Calculated properties

[PBEsol] Li6In5Ga in P3m1: electronic DOS in a window of about ±0.4 eV centered on the Fermi energy = 0.190 states/eV per atom
[MS2] VMo3Se8 in #25: electronic DOS in a window of about ±0.4 eV centered on the Fermi energy = 0.268 states/eV per atom
[PBEsol] ordered VW0.5Mo0.5Si4 in #35: electronic DOS in a window of about ±0.4 eV centered on the Fermi energy = 0.322 states/eV per atom
[r2SCAN] AlTa3C2 in #194, +1% [0001] uniaxial strain: electronic DOS in a window of about ±0.4 eV centered on the Fermi energy = 0.168 states/eV per atom, elastic strain energy = 1.268 meV per atom, σ_uniaxial (tensile > 0) = 3.271 GPa
[PBEsol] ZrB12 in Fm-3m: electronic DOS in a window of about ±0.4 eV centered on the Fermi energy = 0.099 states/eV per atom
[r2SCAN] Ta2NaO5 in #59, in the NaV2O5 lattice: electronic DOS in a window of about ±0.4 eV centered on the Fermi energy = 0.197 states/eV per atom
[rev-vdW-DF2] PbSn3Ge4Si4 in #8, -1% [010] uniaxial strain: electronic DOS in a window of about ±0.4 eV centered on the Fermi energy = 0.067 states/eV per atom
[TPSS] ordered W0.5Mo0.5N in #9, (010) plane strained biaxially by +0.5%: electronic DOS in a window of about ±0.4 eV centered on the Fermi energy = 0.349 states/eV per atom
[r2SCAN] Ga4FeMnO8 in #216 (remark: not the ground state; doubtful): electronic DOS in a window of about ±0.4 eV centered on the Fermi energy = 0.203 states/eV per atom, degree of spin polarisation around EF = -94.75 %
[PBE] HfTi4Se10 in P-3m1, +2.4% biaxial strain in the (0001) plane: electronic DOS in a window of about ±0.4 eV centered on the Fermi energy = 0.293 states/eV per atom
[SCAN] NbTi2HfSi8 in #6: electronic DOS in a window of about ±0.4 eV centered on the Fermi energy = 0.342 states/eV per atom
[PBEsol] CoGe2 in #64, at p = 4 GPa: electronic DOS in a window of about ±0.4 eV centered on the Fermi energy = 0.390 states/eV per atom